Calculated properties

With LDA, we obtain for a (110)-oriented CoHfMoTi surface in F-43m (8.8 Å thick) (remark: doubtful: it includes the strain energy of another functional's geometry) a surface energy σ of 2.73 J m-2.

With HSE03, we obtain for the (100) surface of Ga3NPSb in Imm2 (3.7 Å film) (remark: doubtful: it includes the strain energy of another functional's geometry) a surface energy σ of 0.37 J m-2.

With r2SCAN+SOC, we obtain for a (10-10)-oriented BaLa3 surface in R-3m (10.8 Å thick) (remark: doubtful: it includes the strain energy of another functional's geometry) a surface energy σ of 0.59 J m-2.

Calculations on a (010)-oriented PdSeTe surface in P21/m (5.9 Å thick) with PBEsol yield a surface energy σ of 0.73 J m-2.

With PBEsol, we obtain for the (110) surface of CdF2 in P42/mnm (7.2 Å film) a surface energy σ of 0.40 J m-2.

Calculations on a (11-20)-oriented Al2AsP surface in R-3m (5.4 Å thick) with SCAN+rVV10 (remark: doubtful: it includes the strain energy of another functional's geometry) yield a surface energy σ of 1.07 J m-2.

With PBEsol, we obtain for a (11-20)-oriented OSc2Zr surface in P63/mmc (4.7 Å thick) a surface energy σ of 1.59 J m-2.

Calculations on a (11-20)-oriented CuMgP2Y surface in P3m1 (4.0 Å thick) with PET-OMat-S (machine-learned potential) yield a surface energy σ of 0.87 J m-2.

With PBEsol, we obtain for the (100) surface of Co5Ag3 in Imm2 (6.6 Å film) a surface energy σ of 1.70 J m-2.

With HSE06, we obtain for a (101)-oriented AlSb2Ti5 surface in I4/mcm (4.6 Å thick) (remark: doubtful: it includes the strain energy of another functional's geometry) a surface energy σ of 1.63 J m-2.

Calculations on a (110)-oriented Pd3TiZn2 surface in P4/mmm (8.1 Å thick) with BEEF-vdW (remark: doubtful: it includes the strain energy of another functional's geometry) yield a surface energy σ of 1.44 J m-2.

Calculations on the (11-20) surface of VCo2NiSi5 in P3m1 (7.5 Å film) with HSE06 (remark: doubtful: it includes the strain energy of another functional's geometry) yield a surface energy σ of 2.12 J m-2.

With PET-MAD-S 1.6 (machine-learned potential), we obtain for the (001) surface of MgB2C2 in Pnnm (9.7 Å film) a surface energy σ of 2.72 J m-2.

Calculations on a (100)-oriented Ag5Cu2 surface in C2/m (14.2 Å thick) with N12 (remark: doubtful: it includes the strain energy of another functional's geometry) yield a surface energy σ of 1.16 J m-2.

With HSEsol, we obtain for the (10-11) surface of Fe5Al2 in R-3m (10.2 Å film) (remark: doubtful: it includes the strain energy of another functional's geometry) a surface energy σ of 2.53 J m-2.

Calculations on a (100)-oriented Pt7Sb2Sn surface in I4/mmm (5.9 Å thick) with PBEsol yield a surface energy σ of 1.42 J m-2.